Calculated properties

We ran RPBE on L12 NbRu₃ and found that its volume is 15.0 Å³/atom.